Calculated properties

- trigonal TiCuSe$_2$ (P-3m1): PBE average volume per atom 18 Å³ per atom
- Li2HgPd2O4 (C2/m): r2SCAN average volume per atom 13 Å³ per atom